1. intermetallic PtPdNi₄ (F4̄3m), neutral H interstitial defect (Hᵢ), pure-element reservoirs, 24-atom supercell: r2SCAN+rVV10 (remark: doubtful: it includes the strain energy of another functional's geometry) ΔEf 0.19 eV
2. Ti₃Ta₃C₄Si₂ (P3̄m1), neutral C self-interstitial (Cᵢ), pure-element reservoirs, 48-atom supercell: GGA-PBEsol ΔEf 0.58 eV
3. Zr4SnC2Sb (P-6m2), neutral Zr vacancy (site 1 of 2), 32-atom cell, from the pure elements: PET-OMat-S (machine-learned potential) ΔEf 3.79 eV
4. Fe7Ni (R-3m), neutral Fe vacancy (site 3 of 4), 32-atom cell, Fe-rich: r2SCAN+rVV10 (remark: doubtful: it includes the strain energy of another functional's geometry) ΔEf 2.22 eV
5. Pb₃Mn₃P₂TeO₁₄ (P321), neutral Te-on-Pb antisite defect (Te_Pb), pure-element reservoirs, 46-atom supercell: GGA-PBEsol (remark: not the ground state) ΔEf 2.44 eV
6. yttrium scandium oxide (YSc₂O₄) (Cmcm), neutral O self-interstitial (Oᵢ), pure-element reservoirs, 42-atom supercell: GGA-PBEsol ΔEf -2.80 eV
7. hafnium tantalum niobium carbide (Hf₂Ta₃NbC₆) (P1̄), neutral Ta-on-Hf antisite defect (Ta_Hf), pure-element reservoirs, 24-atom supercell: GGA-PBEsol ΔEf 0.80 eV
8. ordered MoSi₀.₅Ge₁.₅ (Cm), neutral vacancy on the Si sublattice (V_Si), pure-element reservoirs, 36-atom supercell: GGA-PBEsol ΔEf 2.50 eV
9. Li2PbGeSe4 (I-42m), neutral Ge-on-Li antisite, 32-atom cell, from the pure elements: SOGGA11 ΔEf 3.13 eV
10. scandium copper boride (ScCuB) (Cmcm), neutral vacancy on the Cu sublattice (V_Cu), pure-element reservoirs, 30-atom supercell: r²SCAN ΔEf 1.18 eV
11. Hg₃As₂Cl₂ (P1̄), neutral vacancy on the Cl sublattice (V_Cl), pure-element reservoirs, 35-atom supercell: HSE06+D3(BJ) (remark: doubtful: it includes the strain energy of another functional's geometry) ΔEf 2.91 eV
12. Ga₆As₅Sb (P3m1), neutral vacancy on the As sublattice (V_As) (site 5 of 5), pure-element reservoirs, 36-atom supercell: TPSS (remark: doubtful: it includes the strain energy of another functional's geometry) ΔEf 2.64 eV
13. NbW2Mo5 (I4/mmm), neutral Nb vacancy, 32-atom cell, from the pure elements: r²SCAN ΔEf 4.26 eV
14. tantalum niobium molybdenum sulfide (TaNb₂MoS₈) (Pmm2), neutral vacancy on the S sublattice (V_S) (site 1 of 4), pure-element reservoirs, 24-atom supercell: PET-MAD-S 1.6 (machine-learned potential) (remark: doubtful: it includes the strain energy of another functional's geometry) ΔEf 3.31 eV
15. scandium aluminum nitride (ScAl₂N₃) (Cm), neutral vacancy on the N sublattice (V_N) (site 1 of 6), pure-element reservoirs, 36-atom supercell: SevenNet-l3i5+D3(BJ) (machine-learned potential) ΔEf 4.37 eV
16. Ta2Mo (P-3m1), neutral C interstitial, 36-atom cell, Ta-rich: r2SCAN+SOC (remark: doubtful: it includes the strain energy of another functional's geometry) ΔEf -0.61 eV